Within ωB97M-V//r2SCAN+rVV10 with a CCSD(T) cluster correction, the reaction O-SiMe2(NMe2)* + N2H4 → O-SiMe2(NHNH2)* + HNMe2 (co-reactant's ligand exchange; following O-H* + SiMe2(NMe2)2 → O-SiMe2(NMe2)* + HNMe2; the grafted Si is bonded to one O of the surface) on α-cristobalite SiO2(101) with 4.9 single silanols per nm² (1.63 nm² cell) (remark: r2SCAN+rVV10 missed its lab check on barriers; a higher saddle may lie on the way) is found to have a surface reaction barrier from the adsorbed reactant, E_act of 1.28 eV, a ΔE‡ measured from the infinitely separated reactants of 0.49 eV and a reverse reaction barrier relative to the adsorbed product state of 0.64 eV.
Within r2SCAN+rVV10, the reaction BH3(g) → BH2* + H* (dissociative adsorption) at the two atoms of one dimer (bare Ge and bare Ge) on clean Si0.5Ge0.5(001)-2×1, strained to the lattice of Si (−2.0%) (2.36 nm² cell) (remark: this method missed its lab check on barriers; one random arrangement of the alloy) is found to have a surface reaction barrier from the adsorbed reactant, E_act of 0.13 eV, a ΔE‡ measured from the infinitely separated reactants of -1.33 eV and a reverse reaction barrier of 0.10 eV.
Within RPBE//r2SCAN+rVV10, the reaction N2H4 → NHNH2* + H* (dissociative adsorption) on bare Si(100), with buckled dimers (p(2×2)) (slab area 1.18 nm² per cell) (remark: r2SCAN+rVV10 missed its lab check on barriers) is found to have an E(TS) − E(adsorbed reactants) of 0.83 eV, an energy of the activated complex with the isolated reactants taken as zero of -0.26 eV and a reverse barrier height of 1.16 eV.
The reaction N-H* + B2H6 → N-B2H5* + H2 on amorphous Si3N4 surface with 4.3 NH2 nm⁻² and 4.3 NH nm⁻² (simulation cell cross-section 1.16 nm²) was studied in r2SCAN+rVV10 (remark: this method missed its lab check on barriers; a higher saddle may lie on the way; its edge-sharing tetrahedra may be unusually reactive; one patch of a glass that a learned potential made; other bonds change too; the saddle may be that of another motion; the slab has a lower form), where its ETS − EIS, with the adsorbed state as initial state (IS) equals 1.98 eV and its transition-state level, with the zero of energy at the separated reactants equals 1.59 eV.
Within rev-vdW-DF2//r2SCAN+rVV10, the reaction O-Hf(NEtMe)3* + O3 → O-Hf(NEtMe)2(NMeCHMe-OOOH)* (oxidant's insertion; following O-H* + Hf(NEtMe)4 → O-Hf(NEtMe)3* + HNEtMe; the grafted Hf is bonded to two O of the surface) on hydroxylated (-111) surface of monoclinic HfO2, bearing 2.3 terminal and 2.3 bridging OH groups per square nanometre (periodic surface cell, 1.31 nm²) (remark: not checked against measurements; a barrierless path may exist; a higher saddle may lie on the way; a lower path may exist; a spin crossing wasn't calculated; one determinant describes ozone poorly) is found to have a barrier height with respect to an intermediate of 0.76 eV, a ΔE‡ measured from the infinitely separated reactants of -0.90 eV and a reverse reaction barrier of 1.53 eV.
Within r2SCAN+rVV10, the reaction O-H* + CoCp2 → O-Co(C5H5)* + CpH (first ligand exchange) on α-Al2O3(0001), hydroxylated, 15.3 bridging OH groups/nm² (periodic surface cell, 1.37 nm²) (remark: this method missed its lab check on barriers; a higher saddle may lie on the way; a lower path may exist; a spin crossing wasn't calculated; its electronic state is in doubt; the path was followed in a higher electronic state) is found to have a surface reaction barrier from the adsorbed reactant, E_act of 2.43 eV, a ΔE‡ measured from the infinitely separated reactants of 1.66 eV and a reverse reaction barrier relative to the adsorbed product state of 0.56 eV.